Calculated properties

binary-encounter-Bethe (BEB) theory on G0W0 levels//ωB97X-D3(BJ) predicts that gaseous Ga(O2CH)2 (name: bis(formato)gallium) (remark: not checked against measurements) has an electron energy at the peak of the ionization cross section of 94 eV.
binary-encounter-Bethe (BEB) theory on G0W0 levels//ωB97X-D3(BJ) gives gaseous CF2ClI (name: chlorodifluoroiodomethane) (remark: not checked against measurements) an electron energy at the peak of the ionization cross section of 77 eV.
binary-encounter-Bethe (BEB) theory on G0W0 levels//ωB97X-D3(BJ) gives gaseous MgMe(OH) (name: hydroxo(methyl)magnesium) (remark: not checked against measurements) an electron energy at the peak of the ionization cross section of 69 eV.
binary-encounter-Bethe (BEB) theory on G0W0 levels//ωB97X-D3(BJ) gives gaseous GeH2Cl2 (name: dichlorogermane) (remark: not checked against measurements) an electron energy at the peak of the ionization cross section of 66 eV.
binary-encounter-Bethe (BEB) theory on G0W0 levels//ωB97X-D3(BJ) predicts that gaseous As(O)H2 (name: dihydridooxoarsenic) (remark: not checked against measurements) has an electron energy at the peak of the ionization cross section of 73 eV.
binary-encounter-Bethe (BEB) theory on G0W0 levels//ωB97X-D3(BJ) gives gaseous InH3(NHMe2) (name: (dimethylamine)trihydridoindium) (remark: not checked against measurements) an electron energy at the peak of the ionization cross section of 73 eV.
binary-encounter-Bethe (BEB) theory on G0W0 levels//ωB97X-D3(BJ) gives gaseous AlEtCl (name: chloro(ethyl)aluminium) (remark: not checked against measurements) an electron energy at the peak of the ionization cross section of 64 eV.
binary-encounter-Bethe (BEB) theory on Hartree-Fock orbitals with an ωB97M-V threshold gives gaseous SbMe2(NiPr2) (name: (diisopropylamido)dimethylantimony) (remark: not checked against measurements) an electron energy at the peak of the ionization cross section of 72 eV.
binary-encounter-Bethe (BEB) theory on G0W0 levels//ωB97X-D3(BJ) gives gaseous Zn(NHtBu)2 (name: bis(tert-butylamido)zinc) (remark: not checked against measurements) an electron energy at the peak of the ionization cross section of 78 eV.
binary-encounter-Bethe (BEB) theory on G0W0 levels//ωB97X-D3(BJ) predicts that gaseous InCl2 (name: indium dichloride) (remark: not checked against measurements) has an electron energy at the peak of the ionization cross section of 70 eV.
binary-encounter-Bethe (BEB) theory on G0W0 levels//ωB97X-D3(BJ) gives gaseous Ga(tBu)2 (name: bis(tert-butyl)gallium) (remark: not checked against measurements) an electron energy at the peak of the ionization cross section of 70 eV.
binary-encounter-Bethe (BEB) theory on G0W0 levels//ωB97X-D3(BJ) gives gaseous In(tBu)2 (name: bis(tert-butyl)indium) (remark: not checked against measurements) an electron energy at the peak of the ionization cross section of 70 eV.